Compound	Space group	Case	observed	Method	Remark	Result
monoclinic Sr₂Bi₂O₂Te₃	C2/m	-	-	MACE-MPA-0 (machine-learned potential)	-	G_VRH 13.33 GPa; Young's modulus (Voigt–Reuss–Hill average) 34.12 GPa; ν (Hill average) 0.280; longitudinal wave speed cL in a polycrystal 2.622 km s⁻¹; polycrystalline shear wave velocity 1.449 km s⁻¹; Debye temperature from elastic constants 155.9 K
hexagonal LaLuO₃ (lanthanum lutetium oxide)	P6₃/mmc	(112̄0) slab, film 7.6 angstroms in thickness	bulk LaLuO3 (perovskite, Pnma): optical gap 5.6 eV	HSE06	-	calculated band-gap energy 3.9 eV
cubic HfTiF₆ (hafnium titanium fluoride)	Fm3̄m	Cl on the F site (Cl_F), 1 of 24 replaced	-	HISS	-	total magnetization of the cell 8 μ_B; largest single-site spin moment (m_max) 1.538 μ_B
In4N3P	Pm	C substituting for N (site 2 of 3), 1 in 12	-	HSE06	doubtful: it includes the strain energy of another functional's geometry	energy of substitution 2.6 eV
hexagonal Mg₂Ga intermetallic	P6̄2m	(101̄0) slab, film 4.7 angstroms in thickness	-	vdW-DF2	doubtful: it includes the strain energy of another functional's geometry	E_surf 0.4 J/m2
cubic TiNbCo₆ intermetallic	Fm3̄m	neutral H interstitial (Hᵢ), 32-atom simulation cell	-	r²SCAN	-	largest displacement magnitude among host-lattice atoms 0.022 Å
tetragonal Ta₄CdRh₁₁ intermetallic	P4/mmm	pair arrangement: intermediate	-	HSE06	doubtful: it includes the strain energy of another functional's geometry	pair binding energy (negative = bound) 0.163 eV
rhombohedral BaRhPd₂Ga₄ intermetallic	R3̄m	(112̄0) slab, film 10.6 angstroms in thickness	-	HSE06	-	vacuum work function 3.8 eV